Crystal & Symmetry & Case & Functional & Calculated energy band gap [eV] \\
\hline
TiNbCu$_4$ & F$\bar{4}$3m, #216 & - & PW91 & 0.00 \\
ordered Si$_{0.5}$Ge$_{0.5}$C & P$\bar{6}$m2, #187 & -2.25% biaxial strain in (10$\bar{1}$0), no Poisson relaxation & HSE06 & 2.01 \\